| crystal | symmetry | method | result | experiment |
|---|---|---|---|---|
| hexagonal Ga4Ti7O16 | P63/mmc | r2SCAN meta-GGA | D_calc 4.28 g/cm3; E_compound − E_competing phases 109 meV per atom; E_coh 6.06 eV/atom; DOS at the Fermi level 0.15 per eV per atom | - |
| orthorhombic In2Se3 | Cmc21 | r²SCAN+rVV10 | D_calc 5.69 g/cm3; E_compound − E_competing phases -27 meV per atom; E_coh 3.36 eV/atom | In2Se3 (P63/mmc): density = 5.67 g/cm³; In2Se3 (phase not stated): cohesive energy = 3.05 eV per atom (heats of formation) |
| tetragonal Ir5B2P | I4/mcm | r2SCAN meta-GGA | D_calc 16.58 g/cm3; E_compound − E_competing phases 320 meV per atom; E_coh 6.43 eV/atom; DOS at the Fermi level 0.56 per eV per atom | - |
| tetragonal Mn3B | P42/n | r2SCAN meta-GGA | D_calc 7.10 g/cm3; E_compound − E_competing phases 69 meV per atom; E_coh 4.13 eV/atom; DOS at the Fermi level 0.58 per eV per atom | - |
| orthorhombic Rb2MgO2 | Ibam | r²SCAN+rVV10 | D_calc 4.06 g/cm3; E_compound − E_competing phases 10 meV per atom; E_coh 3.72 eV/atom | - |
| rhombohedral UV30C30H | R-3 | r2SCAN meta-GGA | D_calc 6.24 g/cm3; E_compound − E_competing phases 90 meV per atom; E_coh 6.59 eV/atom; DOS at the Fermi level 0.58 per eV per atom | - |
| YbSnCl4 | P2/m | r2SCAN meta-GGA | D_calc 3.99 g/cm3; E_compound − E_competing phases 88 meV per atom; E_coh 3.58 eV/atom | - |
| tetragonal Y2Ru3Ge5 | P4/mnc | r2SCAN meta-GGA | D_calc 8.12 g/cm3; E_compound − E_competing phases 9 meV per atom; E_coh 5.32 eV/atom; DOS at the Fermi level 0.29 per eV per atom | - |